Calculated properties

ZnBi in Pbca, no. 61, substitutional Pb on the Bi site, 12.5% Pb doping
functional: DFT (PBE)
DOS within ~0.4 eV of E<sub>F</sub>: 0.273 states/eV per atom

PdAu(11-20) surface in R-3m, no. 166, 9.9-Å-thick slab
functional: DFT (PBEsol)
surface energy σ: 1.6 J/m²

CuAl3 in P-3m1, (10-10) surface, 9.7 Å film
functional: WC
DOS within ~0.2 eV of E<sub>F</sub>: 0.316 states/eV per atom

In2GaAs3 in I-4m2, neutral Ga vacancy, 30-atom cell, from the pure elements
functional: MACE-MPA-0 (machine-learned potential)
formation energy: 2.0 eV

WMoSTe<sub>3</sub> in P3m1, no. 156, substitutional I on the S site, 1/4 substitution
functional: DFT-LDA
calculated largest eigenvalue gap in the neighborhood of the Fermi level: 0.343 eV
calculated energy of the lowest unoccupied state relative to the highest occupied state: 0.000 eV

ordered Sn<sub>0.2</sub>Si<sub>0.8</sub>C in R3m, no. 160
functional: DFT (r2SCAN)
calculated largest eigenvalue gap in the neighborhood of the Fermi level: 1.357 eV
calculated energy of the lowest unoccupied state relative to the highest occupied state: 1.357 eV

WMo<sub>2</sub>S<sub>6</sub> in Cm, no. 8, free-standing 2D crystal, 1 monolayer
functional: HSE06@PBE
calculated electronic band gap: 2.4 eV

ordered WS<sub>1.5</sub>Se<sub>0.5</sub> in Cm, no. 8, free-standing 2D crystal, 1 monolayer
functional: PBE+D3(BJ)
cleavage energy E<sub>cl</sub>: 0.6 J/m²

Fe2SSe in P4mm, sheet, 3 layers
functional: rev-vdW-DF2
remark: doubtful
mean nearest-neighbour distance: 2.193 Å
thickness between the outermost atoms: 13.07 Å
mean layer spacing: 5.228 Å

La3YSc4O12 in Pm
functional: SevenNet-0 (machine-learned potential)
enthalpy of formation: -3.6 eV/atom

GeSc<sub>2</sub>Te<sub>4</sub>(100) surface in I-4m2, no. 119, 5.9-Å-thick slab
functional: DFT-LDA
CBM depth below vacuum: 4.5 eV

Al<sub>4</sub>As<sub>3</sub>Bi in P-4m2, no. 115
functional: PET-OMAD-S (machine-learned potential)
mean atomic volume: 25 Å3/atom

SnHfSiO<sub>6</sub> in P2, no. 3
functional: DFT (PBE)
electron effective mass m*: 0.80 m_0

MgS2 in R-3m, (11-20) surface, 7.9 Å film
functional: DFT (PBEsol)
calculated electronic band gap: 1.1 eV

gallium monoarsenide(110) surface, 8.0-Å-thick slab
functional: SCAN
CBM depth below vacuum: 4.0 eV
lab value: electron affinity 4.07 eV (single crystal, (110) face, photoelectric threshold minus gap)

Al<sub>8</sub>P<sub>3</sub>As<sub>2</sub>Sb<sub>3</sub> in Pm, no. 6
functional: DFT (r2SCAN)
hole effective mass (harmonic mean over directions): 0.268 m_0

HfTa<sub>2</sub>C<sub>3</sub>(001) surface in I4/mmm, no. 139, 13.5-Å-thick slab
functional: r2SCAN+SOC
surface energy σ: 1.7 J/m²

Sn<sub>2</sub>GeSiO<sub>8</sub> in Cmm2, no. 35, neutral O vacancy (site 3 of 4), 24 atoms per supercell, pure elements as reference
functional: MACE-MPA-0 (machine-learned potential)
formation energy: 3.9 eV

MnW in Pm-3m
functional: DFT (PBE)
remark: doubtful
net magnetic moment μ: 0.2 μB per atom

Hf<sub>3</sub>S<sub>5</sub>Se in Cm, no. 8, free-standing 2D crystal, 2 layers thick
functional: PBE+D3(BJ)
CBM depth below vacuum: 5.2 eV

monoclinic FePO4 in P21/c, Co substituting for Fe, 1 in 4
functional: DFT (PBEsol)
total spin magnetic moment of the cell: 19 μB
maximum local spin moment: 3.997 μB

palladium monoselenide in P4<sub>2</sub>/m, no. 84, substitutional Bi on the Pd site (site 2 of 3), 1/16 substitution
functional: DFT (PBEsol)
cell parameter a: 6.769 Å
unit cell dimension c: 6.971 Å
average bond length at the dopant site (4 nearest neighbors): 2.800 Å
ΔV/V (per-atom volumes): 2.493 %

K2TaNbO6 in P4/mmm, neutral O interstitial, 30-atom cell
functional: DFT (PBEsol)
total spin magnetic moment of the cell: 2 μB
maximum local spin moment: 1.144 μB

iridium(IV) oxide in P4<sub>2</sub>/mnm, no. 136, neutral O self-interstitial, 24 atoms per supercell
functional: DFT-LDA
DOS within ~0.4 eV of E<sub>F</sub>: 0.459 states/eV per atom